First-principles data

Task: estimate the r²SCAN+rVV10 result for Ti(OiPr)4 adsorbed on bare InP(110) (coverage 0.51 per nm², intact).
Answer: q_ads (Bader, net) -0.06 e and vacuum-level change caused by the adsorbate -0.93 eV

Task: estimate the rev-vdW-DF2 result for the reaction Al(CH3CH(CH2)CH3)(Me-amd)* → Al(Me-amd)* + CH3CH(CH2)CH3* on Al-terminated RuAl(100) (Me-amd: N,N'-dimethylacetamidinate) (remark: this method missed its lab check; the barrier may be far too high, as the path may not begin at the reactant's lowest pose).
Answer: forward barrier Ea,fwd, referenced to the adsorbed reactant 1.17 eV

Q: What does LDA give for Sc-doped m-ZrO2 (P21/c), 6.25 cat% Sc, with 1.56% compensating O vacancies (polar-phase (001) in-plane lattice, ε∥ = 0%, this phase in its lowest-energy epitaxial orientation, single quasirandom Zr30Sc2O63 supercell) (remark: not checked against measurements)?
A: The computed bandgap energy (counting any defect levels) is 3.44 eV.

Q: What does rev-vdW-DF2 give for the reaction Ti(N(CH3)2)Cl2* → Ti(N(CH3)2)Cl* + Cl* on Al-terminated Al3Ti(110) (remark: this method missed its lab check)?
A: The forward barrier Ea,fwd, referenced to the adsorbed reactant is 0.45 eV.

Q: What does B2GP-PLYP-D3(BJ)//ωB97X-D3(BJ) give for free-electron attachment to vapor-phase InF3(CO) releasing one fluorine atom and leaving InF2(CO)⁻ as a loosely bound adduct of its fragments (remark: not checked against measurements)?
A: The thermochemical threshold at 0 K is 1.44 eV.

Q: What does rev-vdW-DF2 give for the reaction MoO2N* → MoO2* + N* on Mo/N-terminated β-Mo2N(001)?
A: The d(Mo–N) at the transition state for the bond being cleaved is 2.71 Å, the absolute value of the transition-state imaginary frequency, frozen slab is 77 cm-1, the q_Bader(ads) at the TS is -1.84 e and the ΔZPE‡ (forward) is -0.04 eV.

Q: What does r²SCAN give for molybdenum interstitial in amorphous GeO2 (q = +1, average of the lowest-energy sites of the cells) (remark: a learned potential made the glass)?
A: The Mo Bader charge is 2.59 e and the M_tot is 1 Bohr magnetons.

Q: What does transition-state theory on r²SCAN+rVV10 give for MoOF4 adsorbed on a full inhibitor layer of butanethiol (bound by BuSH → C4H9* + S* + ½ H2; 2.7 per nm²), less one molecule per cell, on clean W(110) surface (A = 1.48 nm², P = 10 Pa) (remark: not checked against measurements; with estimated vibrations)?
A: The log10 of the fractional coverage of physisorbed or chemisorbed intact molecules in equilibrium with the gas at 400 °C, not counting reactions is 0.0.

Task: estimate the optB88-vdW//r²SCAN+rVV10 result for the reaction [C5H4N]* + Mo(cht)(CO)3 → [C5H4N]Mo(cht)(CO)2* + CO (Mo(cht)(CO)3 = tricarbonyl(cycloheptatriene)molybdenum) at a full inhibitor layer of pyridine (bound by pyridine → C5H4N* + ½ H2; 4.6 per nm²) on clean Mo(110) surface (slab cell with a surface area of 1.54 nm²) (remark: not checked against measurements; a spectator ligand has slipped on or left its metal).
Answer: ΔE, separated reactants → adsorbed products 0.90 eV and reaction energy from the separated reactants to the separated products 2.86 eV

Q: What does B2GP-PLYP-D3(BJ)//ωB97X-D3(BJ) give for the gas-phase bond fission of MoClBr yielding MoCl + Br (remark: not checked against measurements)?
A: The bond dissociation energy at 0 K is 3.39 eV.

Task: estimate the r²SCAN ΔSCF on r²SCAN+rVV10 geometries result for a Hf atom (in C4H12HfN2; bonded to 2 N, and to 3 O of the surface) of the adsorbed product of the step O-H* + O-Hf(NMe2)3* → (O)2Hf(NMe2)2* + HNMe2 (earlier: Hf(NMe2)4 binds at O-H and loses NMe2 as HNMe2) on hydroxylated (0001) slab of hexagonal La2O3 (OH coverage: 10.0 nm⁻²) (0.83 nm⁻² coverage) (remark: not checked against measurements; one of several forms of this termination; the surface is metastable, as it has a lower form; the product may have lower forms; less sure for a transition metal in a compound).
Answer: initial-state part of the Hf 4f7/2 shift (relative to Hf bonded to 4 N in gaseous Hf(NMe2)4) -1.00 eV

Q: What does r²SCAN give for an O atom (bonded to 2 In and 2 Zn; 2.48 Å from the defect) at an O vacancy (charge +2; the missing O was bonded to 3 In; nearest metals In at 2.5 Å, In at 2.5 Å, In at 2.5 Å, In at 3.3 Å and Zn at 3.4 Å) in a-In–Ga–Zn–O with cation ratio In:Ga:Zn = 2:1:2 (remark: not checked against measurements; a learned potential made the glass; includes a lasting rearrangement of the glass; without the cell's charged background, about 0.2 eV higher per unit of positive charge; with the core hole its sign may differ)?
A: The initial-state chemical shift of the O 1s binding energy from its mean in the defect-free film is 0.05 eV and the initial-state O 1s core-level shift (CLS) from the same atom's binding energy in the pristine structure is -0.07 eV.

Task: estimate the r²SCAN result for an O atom (bonded to 2 In and 1 Ga; 2.79 Å from the defect) at an O vacancy (charge +2; the missing O was bonded to 1 In, 1 Ga and 1 Zn; nearest metals Zn at 2.3 Å, In at 2.6 Å, Ga at 2.7 Å, Zn at 3.2 Å and In at 3.4 Å) in a-InGaZnO4 (remark: not checked against measurements; a learned potential made the glass; without the cell's charged background, about 0.2 eV higher per unit of positive charge; with the core hole its sign may differ).
Answer: initial-state chemical shift of the O 1s binding energy from its mean in the defect-free film 0.15 eV and initial-state O 1s core-level shift (CLS) from the same atom's binding energy in the pristine structure 0.30 eV

Q: What does scalar-relativistic PBE0 give for an isolated pair of neutral Mn atoms (lowest electronic state found, head-on collision, by centre-of-mass energy) (remark: not checked against measurements)?
A: The r_min(E = 1 eV) is 2.129 Å, the r_min(E = 3 eV) is 1.777 Å, the r_min(E = 10 eV) is 1.305 Å, the r_min(E = 30 eV) is 1.104 Å, the r_min(E = 100 eV) is 0.887 Å and the r_min(E = 300 eV) is 0.691 Å.

Task: estimate the rev-vdW-DF2 result for BH(ads) on Ru(10-15).
Answer: total net Bader charge summed over the adsorbate atoms -0.19 e, Δφ on adsorption at 1.35 nm² per adsorbate 0.04 eV and highest unscaled harmonic adsorbate frequency ω_max 1749 cm-1

Task: estimate the HSE06 (partly with r²SCAN force constants) + T-matrix and Boltzmann transport result for a K interstitial in Si (charge +1, defect conc. 1E20 cm-3, w/o free-carrier scattering) (remark: the same calculation in r2SCAN missed its lab check on dopants that give free carriers).
Answer: average rate of phonon scattering by defects at 1 THz from bond-stiffness changes alone 0.044 ns⁻¹, average rate of phonon scattering by defects at 1.5 THz from bond-stiffness changes alone 0.23 ns⁻¹, average rate of phonon scattering by defects at 2 THz from bond-stiffness changes alone 0.77 ns⁻¹, average rate of phonon scattering by defects at 3 THz from bond-stiffness changes alone 5.9 ns⁻¹, average rate of phonon scattering by defects at 4 THz from bond-stiffness changes alone 67 ns⁻¹ and average rate of phonon scattering by defects at 6 THz from bond-stiffness changes alone 190 ns⁻¹